First-principles data

[transition-state theory on optB88-vdW//r2SCAN+rVV10 (no better than guessing on published processes)] clean Mo(110) vs. amorphous SiO2 with 4.1 OH/nm², initial uptake of tricarbonyl(trimethylenemethane)ruthenium after the inhibitor (dimethylamino)trimethylsilane (100 Pa; a layer with a one-molecule gap in each cell wherever it stays), at 10 Pa precursor (remark: r2SCAN+rVV10 missed its lab check on sticking probabilities; first steps on ideal surfaces, not a film's selectivity; one patch of a glass that a learned potential made; the reference surface relaxed to a lower form; the slab has a lower form; this approach missed its lab check on selectivity; uptake on Mo(110) may be too high; uptake on SiO2 is rough): log10 of the uptake rate ratio of Mo(110) to SiO2 at 150 °C = 15.8